DFT results

crystal  case  method  remark  result
a bilayer of GaSe-type GaInS2 (S-In-Ga-S from the bottom) on GaSe midway between AbbA BaaB and AbbA CbbC stacking  sites lettered from the bottom, anions in capitals, strained to a common lattice  DFT-LDA  not checked against measurements  ΔE relative to AbbA BaaB stacking 15.36 meV per unit cell; interlayer separation measured between the facing planes of atoms 3.123 angstrom; electrostatic potential difference (vacuum above minus vacuum below) 283.5 mV
antiparallel bilayer of GaSe-type InS with its upper layer shifted 5/12 of the cell's long diagonal from AbbA AccA stacking  sites lettered from the bottom, anions in capitals, AbbA BaaB is at 1/3  r²SCAN+rVV10  not checked against measurements  ΔE relative to AbbA BaaB stacking 10.82 meV per unit cell; interlayer separation measured between the facing planes of atoms 3.103 angstrom